Calculated properties

compound	system	theory	remark	result
reaction CH2CCH* → CH2C* + CH* on Mo/Si-terminated tetragonal MoSi2(110)	-	rev-vdW-DF2	not checked against measurements	reaction energy at infinite separation of the adsorbed species -0.84 eV
surface reaction CH3CH(CH3)N* → CH3C(CH3)N* + H* over θ-CuAl2(101) (Al/Cu termination)	-	optB88-vdW//rev-vdW-DF2	not checked against measurements	reaction energy at infinite separation of the adsorbed species 0.54 eV
Ru(10-10) + 1.1 Br nm⁻² (terrace)	etch step *Ru + *Br → RuBr(g) (the Ru is an adatom, and takes Br from the terrace), 0.92 nm² slab cell	rev-vdW-DF2//r2SCAN+rVV10	not checked against measurements; another form of the site takes a further ligand with no barrier; its electronic state is in doubt; r2SCAN+rVV10's magnetism here may be an artefact; the open-shell product is less sure	energy change of reaction through to fully separated products 6.71 eV
reaction Al(acac)I* → AlI* + acac* on Al-terminated NiAl(100)	acac: acetylacetonate	RPBE//rev-vdW-DF2	this method puts whole depositions too far uphill	reaction energy at infinite separation of the adsorbed species -0.28 eV
bond scission in adsorbed SiH2CH3 yielding SiHCH3* + H* on the Ni/Si termination of NiSi(010) (Miller indices for b < a < c)	-	r2SCAN+rVV10//rev-vdW-DF2	not checked against measurements; a bond is so stretched that an adsorbate may be little more than its pieces	reaction energy at infinite separation of the adsorbed species -0.67 eV
GeS2 in the amorphous state	reaction S-S + H2O → S-OH + H-S of one molecule with one S-S bond, one selected 2.06 Å bond with a low TS, the attacked S bonded to 1 S and 1 Ge, the leaving S bonded to 1 S and 1 Ge at 106° to the bond	r2SCAN on r2SCAN+rVV10 geometries	the same calculation in r2SCAN+rVV10 missed its lab check on reaction energies; a learned potential made the glass	energy of the product minus that of the free molecule plus the empty glass 0.96 eV
Si4O5N2 in the amorphous state	reaction Si-N + HCl → Si-Cl + H-N of one molecule with one Si-N bond, for one typical Si–N bond of length 1.71 Å, Si bound to 1 O and 3 N, departing N bound to 3 Si, Si–N–Si angles of 113° and 119° to this bond	r2SCAN+rVV10	this method missed its lab check on reaction energies; a learned potential made the glass; the attacked bond doesn't fully break	energy of the product minus that of the free molecule plus the empty glass 1.14 eV
reaction Ti(N(CH3)2)4* + H* → Ti(N(CH3)2)3* + HN(CH3)2* on Si/Ti-terminated Ti5Si3(0001)	-	rev-vdW-DF2	this method puts whole depositions too far uphill; the program warned about an electronic state	reaction energy at infinite separation of the adsorbed species 0.36 eV
H-Ge(100) surface (2×1, 1 H on each dimer atom)	etch step H(g) → H (on the site's neighbour Ge), with the surface's Ge-Ge parted (the first reaction of H• near the Ge-Ge back bond of (*Ge)2GeH2; once the site has reacted with 1 H2), A_cell = 1.28 nm²	HSE06-D3(BJ)//r2SCAN+rVV10	not checked against measurements	E_rxn (product minus isolated reactants) -0.81 eV
SiF* dissociation into F* and Si* on the Si-terminated HfSi (210) slab, axes labelled so that b < c < a	-	rev-vdW-DF2	not checked against measurements	reaction energy at infinite separation of the adsorbed species -0.62 eV
reaction Zr(cyclo[C(CH2)CHCHCHCH])* → Zr* + cyclo[C(CH2)CHCHCHCH]* on Si-terminated ZrSi2(021) (axes c < a < b)	-	r2SCAN+rVV10//rev-vdW-DF2	this method puts whole depositions too far uphill	reaction energy at infinite separation of the adsorbed species 1.54 eV
Si-rich a-SiN:H with 13 at.% H (Si52N56H16 model)	reaction Si-N + HBr → Si-Br + H-N of one molecule with one Si-N bond, for one typical Si–N bond of length 1.75 Å, Si bound to 1 H and 3 N, departing N bound to 3 Si, Si–N–Si angles of 108° and 133° to this bond	r2SCAN+rVV10	this method missed its lab check on reaction energies; the glass is a bond-switching model	energy of the product minus that of the free molecule plus the empty glass 0.43 eV